{"formula": "hydroxylated (101) face of α-cristobalite SiO2 with 4.9 OH nm⁻² present as single silanols", "case": "band of the torsion of OH bonded to Si (mixed with the skeletal bend at C bonded to three C and Ru; one mode per cell) at the reacting site after the step O-H* + Ru(EtCp)(dmpd) → O-Ru(dmpd)* + EtCpH (dmpd = 2,4-dimethylpentadienyl), 1.6 nm² cell", "xc": "r2SCAN+rVV10", "remark": "the product may have lower forms; less sure, as it couples to atoms that were held", "contribution of the assigned motion to the band [%]": 38}
{"formula": "(0001)-oriented α-Al2O3 with a hydroxylated surface (15.3 bridging OH sites/nm²)", "case": "band of the Al-O stretch of OH bonded to two Al (mixed with the bend of OH bonded to two Al; one mode per cell) at the reacting site after the step O-H* + SiPh(OMe)3 → O-SiPh(OMe)2* + MeOH, 1.4 nm² cell", "xc": "r2SCAN+rVV10", "remark": "the product may have lower forms; less sure, as it couples to atoms that were held", "contribution of the assigned motion to the band [%]": 64}